DFT results

Compound, Symmetry, Case, Theory, Remark, Result
the reaction Al(C2H5)2Cl* → Al(C2H5)Cl* + C2H5* on Al/Co-terminated CoAl(110), -, -, r2SCAN+rVV10//rev-vdW-DF2, this method puts whole depositions too far uphill; the slab's lower magnetic state isn't used, reaction energy at infinite separation of the adsorbed species -0.72 eV
wurtzite ZnO, P63mc, "N on O's site next to a vacancy of Zn, charge +1, spin 1, about C1 symmetry, nucleus: O with 1 N at 1.24 Å, part of the defect, 1.24 Å from the atom with the most spin", HSE06, -, ¹⁷O A-tensor eigenvalue of smallest magnitude 42.6 MHz; principal component of A(¹⁷O) with the second-largest magnitude -74.7 MHz; oxygen-17 hyperfine interaction tensor eigenvalue farthest from zero -78.5 MHz; core spin-polarisation contribution to A_iso(¹⁷O) 65.3 MHz
4H-SiC, P63mc, "N on C's site next to interstitial O, 4H polytype, charge +1, Cs symmetry, local vibrational mode: the highest of 2, an asymmetric C-O-Si stretch", HSE06 at r2SCAN's lattice, -, harmonic frequency ω 1297 cm⁻¹
non-crystalline InGaZnO4, -, "Ga atom (bonded to 4 O at 1.81 to 1.87 Å) (the lower in coupling of 2 such), defect-free, quenched sample 5", r2SCAN, such values missed their lab check; a learned potential made the glass, NQCC C_Q for Ga-71 14.9 MHz; asymmetry parameter η of the electric field gradient tensor 0.36
reaction Ta(N(CH3)2)4(NH)* → Ta(HN(CH3)2)(N(CH3)2)3N* on N-terminated ε-TaN(10-11), -, -, RPBE//rev-vdW-DF2, this method puts whole depositions too far uphill, reaction energy at infinite separation of the adsorbed species -0.27 eV
gaseous Pd(iPrCp)2, -, -, PBE0-D3(BJ), a ground state's spin is unsure, "permanent dipole moment 0.40 D; energy of the highest-lying occupied molecular orbital -4.51 eV; computed frontier orbital energy gap 2.79 eV; zero-point vibrational energy 878.1 kJ mol⁻¹; molar entropy under standard conditions of pressure, 298 K 585 J/(mol K); harmonic frequency of the strongest IR band 3123 cm⁻¹"
surface reaction cyclo[CH(CH2CH3)CH2CH2CH2CH2](ads) → cyclo[C(CH2CH3)CH2CH2CH2CH2](ads) + H(ads) on NiAl(110) with mixed Al/Ni termination, -, -, optB88-vdW//rev-vdW-DF2, "the same calculation in rev-vdW-DF2 missed its lab check; the barrier may be too low, as DFT didn't follow the whole path", "forward barrier Ea,fwd, referenced to the adsorbed reactant 1.59 eV; ETS relative to the gas-phase reactant 0.91 eV"
monoclinic hafnium dioxide, "P2_1/c, monoclinic", "Co in an interstitial position (Co_{i}), charge +3, spin 1, about Ci symmetry, nucleus: O with 1 Co at 1.82 Å and 3 Hf at 2.18 to 2.24 Å, 1.82 Å from the atom with the most spin, mean of 2 alike", PBEsol on HSE06 geometries, another electronic state than HSE06's, isotropic hyperfine parameter a for ¹⁷O -2.50 MHz; anisotropic ¹⁷O hyperfine coupling constant b (A∥ = a + 2b) -5.41 MHz; ¹⁷O nuclear quadrupole coupling e²Qq/h -4.14 MHz; local spin population from Voronoi analysis 0.059 electrons
Si(100)-(2×1):H with one H per dimer atom, -, "reaction butanal → C4H8O(H)* (in which the surface's Si-H bond parts, with what it took from the surface in brackets), 1.18 nm² cell, gas at 10 Pa", transition-state theory on HSE06-D3(BJ)//r2SCAN+rVV10, r2SCAN+rVV10 missed its lab check on sticking probabilities; with estimated vibrations, "log10 of the net rate per site in s⁻¹ at 150 °C, for this reaction in the absence of competing ones -11.5; log10 of the net rate per site in s⁻¹ at 250 °C, for this reaction in the absence of competing ones -9.4; log10 of the net rate per site in s⁻¹ at 350 °C, for this reaction in the absence of competing ones -8.0; log10 of the net rate per site in s⁻¹ at 450 °C, for this reaction in the absence of competing ones -7.0"
amorphous HfO2 on an amorphous Al2O3 substrate, -, Hf atom (bonded to 6 O at 1.92 to 2.23 Å; 3.0 Å from the defect's centre; 5.9 Å into the amorphous HfO2 from the interface) at interstitial H (charge +1; 4.7 Å into the amorphous HfO2 from the interface) in a stack, PBEsol ΔSCF on HSE06 geometries, atoms' shifts narrowly missed their lab check; one small model of the interface; the frozen core made Hf's shifts 21% too large in test molecules, "Hf 4f BE shift (reference: mean peak position inside the amorphous HfO2, defect absent) -0.15 eV; initial-state term of the Hf 4f XPS chemical shift, measured from the mean peak position within the amorphous HfO2 layer of the model without the defect -0.23 eV; core-hole screening part of the hafnium 4f XPS peak shift from the mean position inside the defect-free amorphous HfO2 layer 0.08 eV"
"e + Ta(SH)2 → SH + Ta(SH)+ + 2e (dissociative ionization, gas phase)", -, -, ωB97M-V//ωB97X-D3(BJ), not checked against measurements; a ground state's spin is unsure, thermodynamic threshold energy at 0 K 11.26 eV
gas-phase dissociative ionization e⁻ + GeCl4(NHMe2) → GeCl4⁺ + HNMe2 + 2 e⁻, -, -, PBE0-D3(BJ)//ωB97X-D3(BJ), not checked against measurements, thermodynamic threshold energy at 0 K 11.49 eV
"polar orthorhombic (Pca2_1) Hf0.5Zr0.5O2, Sn on 6.25% of cation sites, uncompensated O vacancies on 1.56% of O sites", -, "stress-free, one quasi-random Hf15Zr15Sn2O63 cell, uniform polarization reversal with the polar and spacer layers swapping roles", PBEsol, the same calculation in r2SCAN+rVV10 missed its lab check; another path to the same state is lower; real films switch at far lower fields, "intrinsic coercive field for forward switching, from the steepest slope of the energy path 13.9 MV/cm; backward intrinsic coercive field (maximum-slope estimate from the switching path) 12.3 MV/cm"
dipolar dissociation (DD) channel e⁻ + HfOF → O⁻ + [HfF]⁺ + e⁻ (gas phase), -, -, B2GP-PLYP-D3(BJ)//ωB97X-D3(BJ), not checked against measurements, thermodynamic threshold energy at 0 K 13.17 eV
a free-standing (010) film of 4 cation layers cut from non-polar orthorhombic (Pbcn) Hf0.5Zr0.5O2, -, "indexed on a 4.9 × 5.7 × 5.2 Å cell, Hf and Zr in alternate planes, bare", one-shot HSE06 on r2SCAN+rVV10 orbitals and geometries, not checked against measurements, "specific surface energy (mean of both faces) 1.30 J m⁻²; E_rel (reference: bulk monoclinic P21/c) 604.3 meV per cation; relative energy of the parent bulk polymorph, referenced to bulk monoclinic P21/c 82.2 meV per cation"
the reaction MoBr4(g) + 4/3 NH3(g) → Mo(s) + 2/3 N2(g) + 4 HBr(g), -, -, r2SCAN+rVV10//rev-vdW-DF2, "this method missed its lab check, putting depositions too far uphill", "electronic energy change of the reaction, ΔE 2.55 eV; ΔG_rxn (200 °C, each gas at 1 bar) 0.77 eV; ΔG_rxn (300 °C, each gas at 1 bar) 0.49 eV; ΔG_rxn (400 °C, each gas at 1 bar) 0.21 eV"